DFT results

Q: What does GGA-PBEsol give for Ca₂Zn₄B₄ON [Cmmm]?
A: The theoretical band gap is 0.00 eV.